DFT results

Within rev-vdW-DF2, an ordered monolayer of the amine C4H11N (R-NH2 → RNH2*, R = butyl) on bare Mo(110) (4.09 molecules per nm², 2 per cell) (remark: this kind of calculation missed its lab check) is found to have a monolayer thickness (from the uncoated surface's top atom to the molecules', not counting H) of 5.9 Å.

An ordered monolayer of the sulfonic acid C8H18O3S (R-SO3H → RSO3* + H*, R = octyl, H* on a surface anion) on clean α-Al₂O₃(0001) surface (3.41 × 10¹⁴ molecules/cm², 2 per cell) was studied in rev-vdW-DF2 (remark: this kind of calculation missed its lab check), where its monolayer thickness (from the uncoated surface's top atom to the molecules', not counting H) equals 9.1 Å.

An ordered monolayer of the phosphonic acid C4H11O3P (R-PO(OH)2 → RPO3H* + H*, R = butyl, H* on a surface anion) on WO₃(001) (monoclinic, clean surface) (3.69 × 10¹⁴ molecules/cm², 2 per cell) was studied in rev-vdW-DF2 (remark: this kind of calculation missed its lab check; protons moved, so the layer isn't quite the equation's product), where its monolayer thickness (from the uncoated surface's top atom to the molecules', not counting H) equals 5.1 Å.

Within rev-vdW-DF2, an ordered monolayer of the thiol C18H38S (R-SH → RS* + ½ H2, R = octadecyl) on pristine (100) facet of Cu (3.94 × 10¹⁴ molecules/cm², 1 per cell) (remark: this kind of calculation missed its lab check; without the metal adatoms that real thiolates bind) is found to have a monolayer thickness (from the uncoated surface's top atom to the molecules', not counting H) of 17.4 Å.